With DFT (PBEsol), we obtain for AlGaP2 [P-4m2] (P-4m2 order with 22% unlike pairs) a heat of formation of -0.49 eV/atom.
Calculations on WSeS [P-6m2] with PBE+D3(BJ) yield a heat of formation of -0.75 eV/atom.
With DFT-LDA, we obtain for Mg2CdZnTe4 [P3m1] (P3m1 order with 10% unlike pairs) (remark: doubtful: the cell isn't fully relaxed) a heat of formation of -0.59 eV/atom.
With PET-MAD-S 1.6 (machine-learned potential), we obtain for Al3BN6Sc2 [Cm] a heat of formation of -1.41 eV/atom.
Calculations on AlGa2InO6 [Cm] with DFT (PBEsol) yield a heat of formation of -2.11 eV/atom.
Calculations on NbMo2 [P-3m1] with MACE-MPA-0 (machine-learned potential) yield a heat of formation of -0.08 eV/atom.
With RPBE, we obtain for AlN a heat of formation of -1.41 eV/atom. Experimentally, it has a formation enthalpy of -318.6 kJ/mol (hexagonal).
Calculations on Ga2STe [R-3m] with DFT (PBEsol) yield a heat of formation of -0.28 eV/atom.
Calculations on Ga2Mn3N2V3 [P-4m2] with MACE-MPA-0 (machine-learned potential) yield a heat of formation of -0.53 eV/atom.
With DFT (PBEsol), we obtain for C2In2Mn3Ru3 [Pmmm] (remark: not the ground state) a heat of formation of -0.01 eV/atom.
Calculations on NiSi [Cmmm] with MS2 (remark: doubtful: it includes the strain energy of another functional's geometry) yield a heat of formation of -0.20 eV/atom. In the lab, NiSi (Pnma) shows a formation enthalpy of -89.9 kJ/mol (298 K).
Calculations on Bi2O13Pb4Sn2 [Imm2] with DFT (PBEsol) yield a heat of formation of -1.24 eV/atom.
Calculations on F12Mn3Rb2Sn [R-3m] with PBE+U yield a heat of formation of -2.96 eV/atom.
With DFT (PBEsol), we obtain for Li2NbO6Ta [R3] (remark: doubtful: it includes the strain energy of another functional's geometry) a heat of formation of -2.73 eV/atom.
With DFT (PBE), we obtain for CoNiSn2 [P-3m1] a heat of formation of 0.02 eV/atom.
Calculations on CaF4Ge [P4/nmm] with PBE+D3(BJ) yield a heat of formation of -2.95 eV/atom.
Calculations on Al2FeLa3O9 [P4/mmm] with DFT-LDA (remark: doubtful: it includes the strain energy of another functional's geometry) yield a heat of formation of -3.33 eV/atom.
Calculations on C4Nb3Ta [P-6m2] with DFT (PBE) yield a heat of formation of -0.47 eV/atom.
With DFT (PBEsol), we obtain for InN4Sc2Y [Pmmm] a heat of formation of -1.41 eV/atom.
With vdW-DF-cx, we obtain for Pd2V2GeSi3 [Pm] (remark: doubtful: it includes the strain energy of another functional's geometry) a heat of formation of -0.37 eV/atom.
With DFT (PBE), we obtain for BCCrDy2 [Pnma] a heat of formation of -0.14 eV/atom.
With revTPSS, we obtain for AsBrCaCd [Pmm2] a heat of formation of -0.85 eV/atom.
With SevenNet-0+D3(BJ) (machine-learned potential), we obtain for NbO4Sc [P-4m2] a heat of formation of -2.97 eV/atom.
Calculations on SnSi9 [I-4m2] with DFT (PBE) yield a heat of formation of 0.06 eV/atom.